Simulation summary

DFT-r2SCAN gives YScTa2Ir4Sb4 in No. 6 (superlattice with 1/1 periodicity) a mean nearest-neighbour (NN) distance of yttrium for a coordination number of 10 of 3.037 Å and a mean nearest-neighbour (NN) distance of scandium for a coordination number of 10 of 3.000 Å.